DFT results

We ran HSE06 hybrid DFT on hexagonal Al<sub>3</sub>PdCa<sub>2</sub> in P6<sub>3</sub>/mmc, hexagonal (remark: doubtful: it includes the strain energy of another functional's geometry) and found that its E<sub>f</sub> is -0.6 eV per atom.

When monoclinic SnAl<sub>3</sub>Ir<sub>2</sub>Cd<sub>2</sub> in Cm, monoclinic is calculated with PET-MAD-S 1.6 (machine-learned potential), the E<sub>f</sub> is -0.4 eV per atom.

When monoclinic Pd<sub>3</sub>Ni<sub>3</sub>C<sub>2</sub> in C2, monoclinic is calculated with PET-OMat-S (machine-learned potential), the E<sub>f</sub> is 0.1 eV per atom.

We ran MS-B86bl on orthorhombic Ga<sub>2</sub>Al<sub>4</sub>Zn<sub>2</sub>Fe in Amm2, orthorhombic (remark: doubtful: it includes the strain energy of another functional's geometry) and found that its E<sub>f</sub> is -0.1 eV per atom.

We ran MACE-MPA-0 (machine-learned potential) on orthorhombic In<sub>4</sub>TlI<sub>5</sub> in Immm, orthorhombic and found that its E<sub>f</sub> is -0.6 eV per atom.

We ran r2SCAN+SOC on monoclinic GaCdCuS<sub>3</sub> in Cm, monoclinic (remark: doubtful: it includes the strain energy of another functional's geometry) and found that its E<sub>f</sub> is -0.7 eV per atom.

When monoclinic Sn<sub>4</sub>Se<sub>3</sub>STe<sub>4</sub> in Cm, monoclinic is calculated with vdW-DF3-opt2 (remark: doubtful: it includes the strain energy of another functional's geometry), the E<sub>f</sub> is -0.2 eV per atom.

When CaAg2ZnF8 in C2/m is calculated with DFT-LDA (remark: doubtful: it includes the strain energy of another functional's geometry), the E<sub>f</sub> is -2.3 eV per atom.